Simulation summary

We ran r²SCAN on Ba<sub>4</sub>Mg<sub>4</sub>PbGe<sub>3</sub> in No. 107 and found that its E<sub>f</sub> is -0.6 eV/atom.

We ran r2SCAN+D3(BJ) on As substituting for S in TaPt2SSe5 in P3m1 (1 in 4) and found that its unit-cell edge length a is 3.627 Å, its cell parameter along the c axis is 16.76 Å, its ⟨d<sub>NN</sub>⟩ (dopant site, 3-fold coordination) is 2.483 Å and its change in average atomic volume is -1.047 %.

When U<sub>2</sub>O<sub>2</sub>Te in No. 139 is calculated with GGA-PBEsol, the mean atomic volume is 18 Å³ per atom.

We ran GGA-PBEsol on CoNiCuAl3 in P4mm (remark: without LO-TO splitting) and found that its ω<sub>max</sub>(Γ) is 381 cm-1.

We ran TM on B substituting for Si (site 1 of 2) in MoSi7C8 in I-4m2 (1 in 14) and found that its density of states N(E) averaged over approximately E<sub>F</sub> ± 0.4 eV is 0.125 states/eV per atom, its spin polarization P close to the Fermi level is 47.11 %, its net spin magnetization integrated over the cell is 2.97 Bohr magnetons and its largest atomic spin magnetic moment is 1.105 Bohr magnetons.

When a Te substitutional on Br (23-fold site) in Sr<sub>7</sub>H<sub>12</sub>Br<sub>2</sub> in No. 174 (site fraction 1/4) is calculated with r²SCAN, the theoretical width of the largest electronic gap close to E<sub>F</sub> is 3.811 eV and the theoretical electronic gap between occupied and empty levels is 0.000 eV.

When PdNi<sub>4</sub>S<sub>8</sub> in No. 216 is calculated with TASK, the density of states N(E) averaged over approximately E<sub>F</sub> ± 0.4 eV is 0.445 states/eV per atom.

We ran GGA-PBEsol on a neutral Ni-on-Pt antisite in HfPtNiZn in No. 119 (32-atom host supercell, chemical potentials taken from the elemental phases) and found that its ΔE<sub>f</sub> is 1.2 eV.